crystal; symmetry; case; method; result
tetragonal GdRhP; I4_1md; -; r2SCAN meta-GGA; "density 8.56 g/cm³; energy above competing phases -67 meV/atom; cohesive energy 5.64 eV/atom; states at Fermi level 0.41 per eV per atom"
hexagonal Co2Mn3O8; P6_3mc; -; r2SCAN+U; formation energy -1.7 eV/atom
orthorhombic Mn2F5; Cmcm; -; r2SCAN+U; net magnetic moment 0.0 μB/atom
Be3As2; P63/mmc; -; r2SCAN+rVV10; "density 3.85 g/cm³; energy above competing phases 89 meV/atom; cohesive energy 3.64 eV/atom"
RbY2SbS5; P3; -; r2SCAN+rVV10; "density 3.81 g/cm³; cohesive energy 4.73 eV/atom"
tetragonal BaCaAl2O5; P4/mmm; -; DFT (PBE); computed band gap 2.1 eV
orthorhombic Ba3TeO4Cl2; Amm2; -; HSE06 hybrid DFT; computed band gap 4.7 eV
Ta3NbTe2; Pmma; -; r2SCAN+rVV10; formation energy -0.3 eV/atom
rhombohedral Ni2ScSbO6; R3; -; r2SCAN+rVV10; computed least direct gap 2.74 eV
trigonal Rb2TlLu2F9; P-3m1; -; HSE06 hybrid DFT; "computed least direct gap 6.70 eV; density 5.29 g/cm³; energy above competing phases 85 meV/atom"
monoclinic CrTiO3; Cc; transition: Curie; r2SCAN+U fit to orders, Monte Carlo; Curie temperature by the fit to orders 153 K
Ba2CoO4; P21/c; -; PBE0; computed band gap 3.9 eV
orthorhombic GdCuGa; Pnma; -; r2SCAN meta-GGA; "largest atomic moment 7.13 μB; magnetisation 1.51 T; size of the spin polarisation at Fermi level 27 %; lead of parallel spins over the best other order 7 meV per magnetic atom"
LuOF; Pca21; -; HSE06 hybrid DFT; volume 13 Å³/atom
hexagonal MgGaSe2Br; P6_3mc; -; DD-r2SCANH with spin-orbit coupling; excess of the least direct gap over the band gap by DD-r2SCANH 0.00 eV
tetragonal VWO5; P4/n; -; r2SCAN+U; volume 14 Å³/atom